At the PBEsol level, O_i in a TiN(001)/a-HfO2/TiN(001) stack with 5.2 extra O atoms/nm² (1.8 Å from the electrode's outer plane at interface 2, 8.6×10¹³ per cm²) (remark: one site in one model; the defect moves or rebonds away from this site; includes a wider rearrangement of the stack; only its sign was checked against measurements) shows a Δφbn (positive if EWF rises) of 0.21 eV. At the r²SCAN level, interstitial O atom in a symmetric Pt(111)/amorphous SiO2/Pt(111) structure (1.0 Å from the electrode's outer plane at interface 2, 9.9×10¹³ per cm²) (remark: one site in one model; only its sign was checked against measurements) shows a Δφbn (positive if EWF rises) of 0.11 eV. At the PBEsol level, the C_O substitution in the Ti3AlC(001)/amorphous HfO2/Ti3AlC(001) sandwich (in the electrode's outer plane at interface 1, at a site bonded to 1 Al + 2 Hf, 7.2×10¹³ per cm²) (remark: one site in one model; the defect moves or rebonds away from this site; includes a wider rearrangement of the stack; another form of the defect shifts it differently; the oxide holds a little charge at the Fermi level; only its sign was checked against measurements) shows a Δφbn (positive if EWF rises) of 0.13 eV. According to HSE06, interstitial H in a stack of orthorhombic Hf0.5Zr0.5O2 between TiN(111) electrodes with 5.6 more O per nm² (2.5 Å from the electrode's outer plane at interface 1, 6.3×10¹³ per cm²) (remark: one site in one model; run without spin; only its sign was checked against measurements) has a Δφbn (positive if EWF rises) of 0.18 eV. According to HSE06, TiN(001)/m-ZrO2(010)/TiN(001) stack with 5.5 excess O nm⁻² and an interstitial O (2.4 Å inside the electrode from interface 1, 9.2×10¹³ per cm²) (remark: one site in one model; the defect moves or rebonds away from this site; only its sign was checked against measurements) has a Δφbn (positive if EWF rises) of -0.05 eV. At the PBEsol level, oxygen vacancy in TiN(001)/a-SiO2/TiN(001) stack with 1.7 extra O atoms per nm² (1.9 Å from the electrode's outer plane at interface 2, at a site bonded to 1 Si + 1 Ti, 8.6×10¹³ per cm²) (remark: one site in one model; only its sign was checked against measurements) shows a Δφbn (positive if EWF rises) of 0.22 eV. According to PBEsol, substitutional La at the Si site in an amorphous SiO2 stack between TaN(001) electrodes with 4.0 extra O/nm² (3.7 Å from the electrode's outer plane at interface 1, in the amorphous SiO2, at a site bonded to 4 O, 8.0×10¹³ per cm²) (remark: one site in one model; includes another atom's leaving its site; only its sign was checked against measurements) has a Δφbn (positive if EWF rises) of -0.62 eV. At the LAK level, interstitial H in a stack of monoclinic HfO2(010) between Mo(110) electrodes with 5.6 more O per nm² (3.3 Å inside the electrode from interface 1, 9.4×10¹³ per cm²) (remark: one site in one model; only its sign was checked against measurements) shows a Δφbn (positive if EWF rises) of -0.01 eV. According to r²SCAN, the La-for-Hf substitution in a metal-insulator-metal structure (W(001) electrodes, orthorhombic Hf0.5Zr0.5O2) (2.4 Å from the electrode's outer plane at interface 1, at a site bonded to 6 O, 7.5×10¹³ per cm²) (remark: one site in one model; includes another atom's leaving its site; only its sign was checked against measurements) has a Δφbn (positive if EWF rises) of 0.05 eV. According to HSE06, oxygen vacancy in TaN(001)/a-HfO2/TaN(001) stack with 4.8 extra O atoms per nm² (2.0 Å from the electrode's outer plane at interface 1, at a site bonded to 2 Hf + 1 Ta, 8.0×10¹³ per cm²) (remark: one site in one model; includes another atom's leaving its site; only metastable here; only its sign was checked against measurements) has a Δφbn (positive if EWF rises) of -0.05 eV. According to r²SCAN, an O vacancy in a stack of amorphous Al2O3 between TaN(001) electrodes (2.1 Å from the electrode's outer plane at interface 2, at a site bonded to 3 Al + 1 Ta, 8.0×10¹³ per cm²) (remark: one site in one model; the defect moves or rebonds away from this site; another form of the defect shifts it differently; only its sign was checked against measurements) has a Δφbn (positive if EWF rises) of 0.29 eV. According to r²SCAN, Y on Si's site in a stack of amorphous SiO2 between Ru(0001) electrodes with 1.1 more O per nm² (2.6 Å from the electrode's outer plane at interface 1, at a site bonded to 4 O, 10.5×10¹³ per cm²) (remark: one site in one model; another form of the defect shifts it differently; only its sign was checked against measurements) has a Δφbn (positive if EWF rises) of 0.61 eV. According to HSE06, an O vacancy in a stack of monoclinic HfO2(010) between W(110) electrodes (4.2 Å from the electrode's outer plane at interface 1, in the monoclinic HfO2, at a site bonded to 3 Hf, 9.4×10¹³ per cm²) (remark: one site in one model; only its sign was checked against measurements) has a Δφbn (positive if EWF rises) of -0.35 eV. According to PBEsol, Mo on Si's site in a stack of amorphous SiO2 between Mo(110) electrodes with 1.8 more O per nm² (2.4 Å from the electrode's outer plane at interface 1, at a site bonded to 4 O, 8.9×10¹³ per cm²) (remark: one site in one model; includes another atom's leaving its site; includes a wider rearrangement of the stack; only its sign was checked against measurements) has a Δφbn (positive if EWF rises) of 0.23 eV. According to HSE06, interstitial O in a stack of amorphous Al2O3 between Mo(110) electrodes with 6.2 more O per nm² (1.1 Å from the electrode's outer plane at interface 2, 8.9×10¹³ per cm²) (remark: one site in one model; only its sign was checked against measurements) has a Δφbn (positive if EWF rises) of 0.44 eV. At the HSE06 level, O interstitial in an electrode/dielectric/electrode stack of (001)-oriented monoclinic HfO2 between TaC(001) (3.9 Å inside the electrode from interface 2, 7.5×10¹³ per cm²) (remark: one site in one model; only its sign was checked against measurements) shows a Δφbn (positive if EWF rises) of -0.01 eV. According to LAK, oxygen vacancy in TiN(001)/a-Al2O3/TiN(001) stack with 5.2 extra O atoms per nm² (3.9 Å from the electrode's outer plane at interface 1, in the amorphous Al2O3, at a site bonded to 3 Al, 8.6×10¹³ per cm²) (remark: one site in one model; only its sign was checked against measurements) has a Δφbn (positive if EWF rises) of -0.57 eV. At the r²SCAN level, interstitial H atom in a symmetric Ru(0001)/amorphous Al2O3/Ru(0001) structure (3.1 Å inside the electrode from interface 1, 10.5×10¹³ per cm²) (remark: one site in one model; only its sign was checked against measurements) shows a Δφbn (positive if EWF rises) of 0.01 eV. According to LAK, interstitial H in a stack of amorphous HfO2 and amorphous SiO2 between TiN(001) electrodes with 1.7 more O per nm² (1.0 Å from the electrode's outer plane at interface 1 (with the amorphous HfO2), 8.6×10¹³ per cm²) (remark: one site in one model; only its sign was checked against measurements) has a Δφbn (positive if EWF rises) of -0.06 eV.